crystal	symmetry	functional	result
radium strontium thorium oxide RaSrTh₂O₆	R3	DFT (r2SCAN)	crystallographic density D_x 7.95 g/cm³; energy relative to competing phases 57 meV/atom; atomization energy per atom 6.80 eV/atom
platinum hafnium oxide Pt₂HfO₆	P3̄1m	r²SCAN+rVV10	crystallographic density D_x 10.88 g/cm³; energy relative to competing phases 75 meV/atom; atomization energy per atom 5.66 eV/atom
calcium uranium iridium germanide CaUIr₂Ge₆	P4mm	DFT (PBE)	crystallographic density D_x 9.30 g/cm³; energy relative to competing phases 64 meV/atom; atomization energy per atom 4.92 eV/atom; N(E_F) 0.92 per eV per atom
VTcBr2Cl4	C2	r²SCAN+rVV10	crystallographic density D_x 3.93 g/cm³; energy relative to competing phases -5 meV/atom; atomization energy per atom 3.68 eV/atom
Mo₃O₃Cl₁₁	P1	r²SCAN+U+rVV10	crystallographic density D_x 2.92 g/cm³; energy relative to competing phases 43 meV/atom
aluminum chromium sulfide AlCrS₃	C2	DFT (PBE)	crystallographic density D_x 3.27 g/cm³; energy relative to competing phases 127 meV/atom; atomization energy per atom 4.12 eV/atom
AgAlO2	P63/mmc	DFT (PBE)	crystallographic density D_x 6.09 g/cm³; energy relative to competing phases -46 meV/atom; atomization energy per atom 4.99 eV/atom
YRh2SnSi	P4/nmm	DFT (r2SCAN)	crystallographic density D_x 8.02 g/cm³; energy relative to competing phases 35 meV/atom; atomization energy per atom 5.55 eV/atom; N(E_F) 0.39 per eV per atom